the reaction Sc(MeCp)* → Sc(cyclo[C(CH2)CHCHCHCH])* + H* on Al/Sc-terminated Al3Sc(111) was studied in rev-vdW-DF2 (remark: the barrier may be too low, as DFT didn't follow the whole path), where its transition-state C–H bond length for the bond being broken equals 1.75 Å, its magnitude of the imaginary vibrational wavenumber at the saddle point, slab kept rigid equals 907 1/cm, its q_ads(TS), net Bader charge equals 0.30 e and its ZPE correction to E_a,fwd equals -0.16 eV.

Within rev-vdW-DF2, the reaction Ti(CH3CH(CH3)O)* → Ti(CH3C(CH3)O)* + H* on Si-terminated C54-TiSi2(111) (remark: the barrier may be too low, as DFT didn't follow the whole path; the saddle is mainly another motion than the bond's breaking) is found to have a transition-state C–H bond length for the bond being broken of 2.36 Å, a magnitude of the imaginary vibrational wavenumber at the saddle point, slab kept rigid of 135 1/cm, a q_ads(TS), net Bader charge of 0.53 e and a ZPE correction to E_a,fwd of -0.21 eV.

the reaction Rh(acac)(cod)* + O* → Rh(CH3C(O)CHC(CH2)O)(cod)* + OH* on Rh(211) (acac: acetylacetonate, cod: 1,5-cyclooctadiene) was studied in rev-vdW-DF2, where its transition-state C–H bond length for the bond being broken equals 1.41 Å, its length of the forming H-O bond in the transition state equals 1.26 Å, its magnitude of the imaginary vibrational wavenumber at the saddle point, slab kept rigid equals 1578 1/cm, its q_ads(TS), net Bader charge equals -0.87 e and its ZPE correction to E_a,fwd equals -0.14 eV.

conversion of the ring species cyclo[CCHCHCHCHCH]* to cyclo[CCCHCHCHCH]* with release of H* onto Mo(321) was studied in rev-vdW-DF2, where its transition-state C–H bond length for the bond being broken equals 1.59 Å, its magnitude of the imaginary vibrational wavenumber at the saddle point, slab kept rigid equals 1012 1/cm, its q_ads(TS), net Bader charge equals -1.68 e and its ZPE correction to E_a,fwd equals -0.15 eV.

Within rev-vdW-DF2, the reaction CH3CH(CH3)NCH* → CH3CH(CH3)NC* + H* on Ni(111) is found to have a transition-state C–H bond length for the bond being broken of 1.55 Å, a magnitude of the imaginary vibrational wavenumber at the saddle point, slab kept rigid of 724 1/cm, a q_ads(TS), net Bader charge of -0.42 e and a ZPE correction to E_a,fwd of -0.16 eV.

CH3CH* dissociation to CH2CH* + H* on the CoSi(100) surface exposing both Co and Si was studied in rev-vdW-DF2, where its transition-state C–H bond length for the bond being broken equals 1.78 Å, its magnitude of the imaginary vibrational wavenumber at the saddle point, slab kept rigid equals 530 1/cm, its q_ads(TS), net Bader charge equals -0.84 e and its ZPE correction to E_a,fwd equals -0.10 eV.

Within rev-vdW-DF2, conversion of the ring species cyclo[CCHCH(O)CHCH]* to cyclo[CCCH(O)CHCH]* with release of H* onto Ir(211) is found to have a transition-state C–H bond length for the bond being broken of 1.45 Å, a magnitude of the imaginary vibrational wavenumber at the saddle point, slab kept rigid of 668 1/cm, a q_ads(TS), net Bader charge of -0.83 e and a ZPE correction to E_a,fwd of -0.16 eV.

Within rev-vdW-DF2, the reaction cyclo[C(CH2CH3)CH2CH2CHCH]* → EtCpH* + H* on Ru(10-11) (EtCpH: 1-ethylcyclopentadiene) is found to have a transition-state C–H bond length for the bond being broken of 1.52 Å, a magnitude of the imaginary vibrational wavenumber at the saddle point, slab kept rigid of 862 1/cm, a q_ads(TS), net Bader charge of -0.42 e and a ZPE correction to E_a,fwd of -0.10 eV.

Within rev-vdW-DF2, CHNH* dissociation to CNH* + H* on the NiSi(111) surface exposing both Ni and Si is found to have a transition-state C–H bond length for the bond being broken of 1.72 Å, a magnitude of the imaginary vibrational wavenumber at the saddle point, slab kept rigid of 656 1/cm, a q_ads(TS), net Bader charge of -1.90 e and a ZPE correction to E_a,fwd of -0.16 eV.

Within rev-vdW-DF2, HCO* dissociation to CO* and H* on Mo/Si-terminated t-MoSi2(110) is found to have a transition-state C–H bond length for the bond being broken of 1.16 Å, a magnitude of the imaginary vibrational wavenumber at the saddle point, slab kept rigid of 349 1/cm, a q_ads(TS), net Bader charge of -0.63 e and a ZPE correction to E_a,fwd of -0.10 eV.

Within rev-vdW-DF2, dissociation of adsorbed CH3CH(CH2)CH3 into CH3C(CH2)CH3* and H* on Al-terminated Al3Ti(110) is found to have a transition-state C–H bond length for the bond being broken of 1.97 Å, a magnitude of the imaginary vibrational wavenumber at the saddle point, slab kept rigid of 263 1/cm, a q_ads(TS), net Bader charge of -0.81 e and a ZPE correction to E_a,fwd of -0.16 eV.

Within rev-vdW-DF2, the step in which adsorbed CH3N(CH3)CH2C(CH3)(O)O and adsorbed O react to give adsorbed CH3N(CH3)CHC(CH3)(O)O and adsorbed OH on Cu(111) is found to have a transition-state C–H bond length for the bond being broken of 1.38 Å, a length of the forming H-O bond in the transition state of 1.21 Å, a magnitude of the imaginary vibrational wavenumber at the saddle point, slab kept rigid of 1252 1/cm, a q_ads(TS), net Bader charge of -1.58 e and a ZPE correction to E_a,fwd of -0.22 eV.

Within rev-vdW-DF2, *CH3CCHC → *CH2CCHC + *H over Co(0001) is found to have a transition-state C–H bond length for the bond being broken of 1.56 Å, a magnitude of the imaginary vibrational wavenumber at the saddle point, slab kept rigid of 943 1/cm, a q_ads(TS), net Bader charge of -0.98 e and a ZPE correction to E_a,fwd of -0.14 eV.

Within rev-vdW-DF2, *CH3CH2OH → *CH2CH2OH + *H over W(110) is found to have a transition-state C–H bond length for the bond being broken of 1.47 Å, a magnitude of the imaginary vibrational wavenumber at the saddle point, slab kept rigid of 1069 1/cm, a q_ads(TS), net Bader charge of -0.35 e and a ZPE correction to E_a,fwd of -0.15 eV.

dissociation of adsorbed CH2CH into C2H2* and H* on Si-terminated NiSi2(111) was studied in rev-vdW-DF2, where its transition-state C–H bond length for the bond being broken equals 1.81 Å, its magnitude of the imaginary vibrational wavenumber at the saddle point, slab kept rigid equals 916 1/cm, its q_ads(TS), net Bader charge equals -1.69 e and its ZPE correction to E_a,fwd equals -0.18 eV.

the reaction CH3CH2CH2* → CH3CH2CH* + H* on Si-terminated HfSi(210) (axes b < c < a) was studied in rev-vdW-DF2, where its transition-state C–H bond length for the bond being broken equals 1.62 Å, its magnitude of the imaginary vibrational wavenumber at the saddle point, slab kept rigid equals 834 1/cm, its q_ads(TS), net Bader charge equals -1.22 e and its ZPE correction to E_a,fwd equals -0.16 eV.

Within rev-vdW-DF2, C2H5_ad → C2H4_ad + H_ad on PtSi (011) (Si-terminated, axes b < a < c) is found to have a transition-state C–H bond length for the bond being broken of 1.97 Å, a magnitude of the imaginary vibrational wavenumber at the saddle point, slab kept rigid of 508 1/cm, a q_ads(TS), net Bader charge of -0.74 e and a ZPE correction to E_a,fwd of -0.18 eV.

dissociation of adsorbed CH3CNCH3 into CH3NCCH2* and H* on Al-terminated RuAl(100) was studied in rev-vdW-DF2, where its transition-state C–H bond length for the bond being broken equals 1.73 Å, its magnitude of the imaginary vibrational wavenumber at the saddle point, slab kept rigid equals 943 1/cm, its q_ads(TS), net Bader charge equals -1.68 e and its ZPE correction to E_a,fwd equals -0.19 eV.

Within rev-vdW-DF2, dissociation of adsorbed CH3CHCHC into CH2CHCHC* and H* on Si-terminated NbSi2(10-12) is found to have a transition-state C–H bond length for the bond being broken of 1.72 Å, a magnitude of the imaginary vibrational wavenumber at the saddle point, slab kept rigid of 524 1/cm, a q_ads(TS), net Bader charge of -1.93 e and a ZPE correction to E_a,fwd of -0.16 eV.

Within rev-vdW-DF2, the decomposition of CHCCHCC* to CCCHCC* and H* on the Sc/Si-terminated (010) surface of ScSi indexed with c < a < b is found to have a transition-state C–H bond length for the bond being broken of 1.80 Å, a magnitude of the imaginary vibrational wavenumber at the saddle point, slab kept rigid of 672 1/cm, a q_ads(TS), net Bader charge of -2.81 e and a ZPE correction to E_a,fwd of -0.15 eV.

conversion of the ring species cyclo[C(CH2)CHCHCHCH]* to cyclo[C(CH2)CCHCHCH]* with release of H* onto Pt(111) was studied in rev-vdW-DF2, where its transition-state C–H bond length for the bond being broken equals 1.69 Å, its magnitude of the imaginary vibrational wavenumber at the saddle point, slab kept rigid equals 796 1/cm, its q_ads(TS), net Bader charge equals 0.05 e and its ZPE correction to E_a,fwd equals -0.17 eV.

Within rev-vdW-DF2, HCO* dissociation to CO* + H* on the RhAl(110) surface exposing both Al and Rh is found to have a transition-state C–H bond length for the bond being broken of 1.33 Å, a magnitude of the imaginary vibrational wavenumber at the saddle point, slab kept rigid of 252 1/cm, a q_ads(TS), net Bader charge of -0.62 e and a ZPE correction to E_a,fwd of -0.14 eV.

Within rev-vdW-DF2, the reaction Ir(acac)* → Ir(CH3C(O)CHC(CH2)O)* + H* on Si-terminated IrSi(011) (axes b < a < c) (acac: acetylacetonate) is found to have a transition-state C–H bond length for the bond being broken of 1.66 Å, a magnitude of the imaginary vibrational wavenumber at the saddle point, slab kept rigid of 378 1/cm, a q_ads(TS), net Bader charge of -1.49 e and a ZPE correction to E_a,fwd of -0.15 eV.

CH2NCH* dissociation to CHNCH* + H* on the IrAl(110) surface exposing both Al and Ir was studied in rev-vdW-DF2, where its transition-state C–H bond length for the bond being broken equals 1.48 Å, its magnitude of the imaginary vibrational wavenumber at the saddle point, slab kept rigid equals 699 1/cm, its q_ads(TS), net Bader charge equals -0.37 e and its ZPE correction to E_a,fwd equals -0.15 eV.

dissociation of adsorbed CH3NCH into CH2NCH* and H* on Si-terminated CoSi2(111) was studied in rev-vdW-DF2, where its transition-state C–H bond length for the bond being broken equals 1.73 Å, its magnitude of the imaginary vibrational wavenumber at the saddle point, slab kept rigid equals 611 1/cm, its q_ads(TS), net Bader charge equals -1.56 e and its ZPE correction to E_a,fwd equals -0.18 eV.

Within rev-vdW-DF2, CH3NCH2CH2N* dissociation to CH2NCH2CH2N* + H* on the NiAl(110) surface exposing both Al and Ni is found to have a transition-state C–H bond length for the bond being broken of 1.79 Å, a magnitude of the imaginary vibrational wavenumber at the saddle point, slab kept rigid of 546 1/cm, a q_ads(TS), net Bader charge of -1.76 e and a ZPE correction to E_a,fwd of -0.17 eV.